Fe3O4 in Imma, double counting: following, kelvin: 600 by PBEsol+DMFT at 600 K, paramagnetic -> paramagnet's largest lasting local moment along one axis by DMFT 4.7 μB, largest instantaneous local moment along one axis by DMFT 4.77 μB
KMnCrSe2 in P3m1 by DFT (r2SCAN) -> energy of formation -0.9 eV/atom
Ba2LuAuO4 in P4/mmm by r2SCANh -> volume 19 Å³/atom
AgF in F-43m by DFT (r2SCAN) -> theoretical least direct gap 0.41 eV; vs observed: AgF (Fm-3m): smallest direct gap 4.63 eV (single crystal, direct transition at zone centre)
Ti2CSe in P63/mmc by DFT (PBE) -> energy of formation -1.1 eV/atom
Na2AgLuCl6 in P2_1/c by DFT (r2SCAN) -> theoretical least direct gap 4.36 eV
Fe3AsO6 in P1 by DFT (r2SCAN) -> theoretical least direct gap 0.44 eV
TlAg2BS3 in Pmmn by DFT (r2SCAN) -> density 5.71 g/cm³, energy above competing phases 23 meV/atom, cohesive energy 3.61 eV/atom
Na4HgZnIn2 in P-4m2, nonmagnetic calculation by DFT (r2SCAN) -> density 5.32 g/cm³, cohesive energy 1.54 eV/atom, states at Fermi level 0.35 per eV per atom
hexagonal Mg2Ni in P6_222 by DFT (r2SCAN) -> net moment 0.0 μB/atom
Li2YGa in Pmma by DFT (PBE) -> energy of formation -0.2 eV/atom
Rb2Cu4TeS3 in P4/mmm, anion: S by DFT (r2SCAN) -> energy of hydrolysis to H2S 0.21 eV per H₂O
Si2I3Br2 in P-1 by r2SCAN+D4 -> volume 39 Å³/atom
LiSrAs in P4/nmm by DFT (r2SCAN) -> net moment 0.0 μB/atom
Li2PtAs2 in P-3m1 by DFT (r2SCAN) -> net moment 0.0 μB/atom
La3SmO6 in P3m1 by DFT (r2SCAN) (remark: 4f moments left out) -> net moment 0.0 μB/atom